r2SCAN+rVV10 predicts that the band of the antisymmetric C-H stretch of CH3 bonded to Si (6 modes per cell) at the reacting site after the step N-H* + SiMe3(NMe2) → N-SiMe3* + HNMe2 on aminated monoclinic HfO2(001) covered with bridging NH2 (3.8 per nm²) and bridging OH (3.8 per nm²) (1.1 nm² surface cell) (remark: the product may have lower forms) has a mean length of the stretching bonds of 1.095 Å and a Cartesian force constant between the bond's two atoms (along the bond) of 29.9 eV/Å². r2SCAN+rVV10 gives the band of the Si-O stretch of OH bonded to Si and Ta (mixed with the Si-O stretch of OH bonded to Si; one mode per cell) at the reacting site before the step Ta-O-H* + HfCl4 → Ta-O-HfCl3* + HCl (earlier: TaCl5 binds at O-H and loses Cl as HCl, then H2O replaces the grafted group's Cl with OH, releasing HCl (four times)) on hydroxylated α-cristobalite SiO2(101) (single silanols, 4.9 OH/nm²) (1.6 nm² surface cell) a mean length of the stretching bonds of 1.644 Å, a Cartesian force constant between the bond's two atoms (along the bond) of 23.1 eV/Å² and a share of the named motion in the band of 45 %. rev-vdW-DF2 gives the band of the symmetric Si-O stretch of O bonded to C and Si (mixed with the skeletal bend at CH bonded to two C; the lower in wavenumber of 2 such; one mode per cell) at the reacting site after the step Si-H* + SiPh(OMe)3 → Si-SiPh(OMe)2* + MeOH on Si(100)-(2×1), with one H on each dimer atom (1.2 nm² cell) (remark: the product may have lower forms) a mean length of the stretching bonds of 1.658 Å. r2SCAN+rVV10 predicts that the band of the symmetric Rh-O stretch of O bonded to three Rh (2 modes per cell) at the reacting site after the step O2 → O* + O* (O2 dissociates at its O-O bond) on pristine Rh(111) slab (1.0 nm² surface cell) (remark: the product may have lower forms) has a mean length of the stretching bonds of 1.980 Å and a Cartesian force constant between the bond's two atoms (along the bond) of 8.8 eV/Å². rev-vdW-DF2 predicts that the band of the Al-C stretch of CH3 bonded to Al (mixed with the rock of CH3 bonded to Al; one mode per cell) at the reacting site after the step AlMe2(OiPr) → AlMe(OiPr)* + Me* on pristine Mo(110) slab (1.1 nm² surface cell) (remark: the product may have lower forms) has a mean length of the stretching bonds of 1.972 Å. rev-vdW-DF2 gives the band of the symmetric N-C stretch of CH3 bonded to N (mixed with the rock of CH3 bonded to N; Si-N stretch of N bonded to two C and Si; one mode per cell) at the reacting site after the step SiMe3(NMe2) → SiMe3* + NMe2* on pristine (0001) face of beta-Si3N4 (1.5 nm² surface cell) (remark: the product may have lower forms) a mean length of the stretching bonds of 1.457 Å. r2SCAN+rVV10 gives the band of the antisymmetric Si-Cl stretch of Cl bonded to Si (3 modes per cell) at the reacting site before the step O-Si(SiCl3)Cl2* + H2O → O-Si(SiCl3)Cl(OH)* + HCl (earlier: Si2Cl6 binds at O-H and loses Cl as HCl; SiCl3 = trichlorosilyl) on amorphous InGaZnO4 with a surface OH density of 6.9 nm⁻² (1.2 nm² surface cell) (remark: one small patch, and a learned potential made the glass) a mean length of the stretching bonds of 2.051 Å, a Cartesian force constant between the bond's two atoms (along the bond) of 14.4 eV/Å² and a share of the named motion in the band of 78 %. GGA-PBEsol gives the band of the Ru-O stretch of O bonded to Ru (one mode per cell) at the reacting site after the step RuO4 → RuO3* + O* on bare Ru(0001) (1.0 nm² cell) (remark: the product may have lower forms) a mean length of the stretching bonds of 1.673 Å. r2SCAN+rVV10 gives the band of the N-H stretch of weakly hydrogen-bonded NH bonded to three Al (one mode per cell) at the reacting site before the step N-H* + N-Hf(NH2)3* → (N)2Hf(NH2)2* + NH3 (earlier: HfCl4 binds at N-H and loses Cl as HCl, then NH3 replaces the grafted group's Cl with NH2, releasing HCl (three times)) on saturated AlN(10-10) with one Al–NH2 bond per topmost Al and one N–H bond per topmost N (0.9 nm² surface cell) a mean length of the stretching bonds of 1.026 Å, a Cartesian force constant between the bond's two atoms (along the bond) of 37.7 eV/Å² and a hydrogen-bond length from H to N of 2.57 Å. r2SCAN+rVV10 predicts that the band of the Al-O stretch of O bonded to Al and Mo (mixed with the Mo-O stretch of O bonded to Al and Mo; the lower in wavenumber of 2 such; one mode per cell) at the reacting site after the step MoO2Cl2 → MoO2Cl* + Cl* on pristine Al(111) slab (1.1 nm² surface cell) (remark: the product may have lower forms) has a mean length of the stretching bonds of 1.791 Å, a Cartesian force constant between the bond's two atoms (along the bond) of 11.8 eV/Å² and a share of the named motion in the band of 63 %. r2SCAN+rVV10 gives the band of the Ir-Si stretch of Si bonded to three C and Ir (mixed with the skeletal bend at Si bonded to three C and Ir; one mode per cell) at the reacting site before the step SiMe3* → SiMe2* + Me* (earlier: SiMe3(NMe2) dissociates at its bond to NMe2) on bare Ir(111) (1.0 nm² cell) a mean length of the stretching bonds of 2.414 Å, a Cartesian force constant between the bond's two atoms (along the bond) of 5.6 eV/Å² and a share of the named motion in the band of 41 %.